Computed values

tetragonal CuNi₃Mn₂ (space group P4/mmm, no. 123) by r2SCAN => a 2.910 Å, cell length c 8.383 Å, D_calc 8.175 g cm⁻³, average nearest-neighbor distance 2.475 Å, mean separation ⟨d⟩ between nickel and its 14 closest neighbors 2.652 Å
CaMgSb (space group I4/mmm), (100) surface, 8.8 Å film by r2SCAN+SOC (remark: doubtful: it includes the strain energy of another functional's geometry) => E_surf 0.84 J/m2
Nb5CrCN5 (space group Pm) by r2SCAN (remark: not the ground state) => a 4.376 Å, b-axis lattice constant 4.376 Å, cell length c 7.009 Å
VPtS4 (space group C2/m) by LDA => magnetization M 0.12 μ_B/atom
monoclinic Zn₂HgCd₂S₅ (010) (space group Cm, no. 8), 7.9 Å film by PBEsol => conduction band minimum below the vacuum level 4.30 eV
tetragonal AgIrCa₂C (space group P4/mmm, no. 123), platinum-for-silver substitution, 1 in 6 by r2SCAN+SOC (remark: doubtful: it includes the strain energy of another functional's geometry) => substitution energy E_sub -0.53 eV
monoclinic Cd₄Mg₂S₅Te (space group Cm, no. 8) by PBEsol => average electron effective mass 0.14 m_e
Y3AsS2 (space group P-3m1), (11-20) surface, 9.8 Å film by LDA => electron work function 3.25 eV
trigonal ThCs₂I₆ (space group P3̄m1, no. 164) by SOGGA (remark: doubtful) => hole effective mass (harmonic mean over directions) 1.184 m_e
orthorhombic HfO₂ (space group Pmn2₁, no. 31) by MACE-MPA-0 (machine-learned potential) => formation energy per atom -3.69 eV atom⁻¹; vs measured: HfO2 (phase not stated): formation enthalpy = -271.5 kcal/mol (298 K)
triclinic CaAsSe₃ (space group P1, no. 1), sulfur-for-arsenic substitution (site 1 of 2), 1 in 6 by AM05 (remark: doubtful: the moment doesn't fit the electron count, so bands are partly filled on this k-mesh) => net spin magnetic moment per cell 0.584 μB, maximum local spin moment 0.112 μB
LaRhGe (space group I41md) by HSE06 (remark: doubtful: it includes the strain energy of another functional's geometry) => formation energy per atom -1.03 eV atom⁻¹
rock salt SnTe, selenium-for-tin substitution, 1 in 16 by r2SCAN => substitution energy E_sub 1.59 eV
orthorhombic CoZrSi₃ (space group Cmmm, no. 65), neutral silicon vacancy (site 3 of 3), 50-atom cell by SG4 => DOS within ~0.4 eV of EF 0.392 states/eV per atom
trigonal IrLi₂Br₆ (space group P3̄1m, no. 162) by r2SCAN+D3(BJ) => calculated E_gap 0.00 eV
tetragonal ordered Ga₀.₄Al₀.₆Sb (100) (space group I4̄m2, no. 119), 4.3 Å film by PBEsol => calculated E_gap 1.06 eV
NiPt, (001) film, about 8 Å thick, with Ru for the outermost Ni by HSE06 (remark: doubtful) => magnetization M 1.03 μ_B/atom
orthorhombic Ag₂K₂GeSe₄ (010) (space group Fddd, no. 70), 10.2 Å film by PBEsol => E_surf 0.25 J/m2
ZrRuSb (space group F-43m), Ge substituting for Sb, 1 in 8 by HSE06 => substitution energy E_sub 1.14 eV
monoclinic K₂RbCsCl₄ (space group P2/m, no. 10), neutral potassium vacancy (site 2 of 2), 32-atom cell by PBEsol => calculated largest spacing between adjacent energy levels near the Fermi level 4.952 eV, calculated ε(lowest unoccupied) − ε(highest occupied) 0.000 eV
monoclinic Zn₂Si₃O₈ (space group C2/m, no. 12), nitrogen-for-oxygen substitution (site 1 of 4), 1 in 24 by r2SCAN => substitution energy E_sub 4.46 eV
orthorhombic ThHfCa₂Br₁₂ (space group Pmm2, no. 25) by rVV10 => V/N 28.7 Å^3/atom
Fe4IrAl5, (110) film, about 8 Å thick by PBEsol => electron work function 4.73 eV
triclinic Pb₂NaK₂Cl₈ (space group P1̄, no. 2) by PBEsol (remark: doubtful: it relaxed to a cell whose proportions differ from the given one's by over 8%) => DOS within ~0.4 eV of EF 0.303 states/eV per atom, alloy formation enthalpy from the P1̄ parent compounds K₃Pb₂Cl₈ and Na₃Pb₂Cl₈ -3.563 meV per atom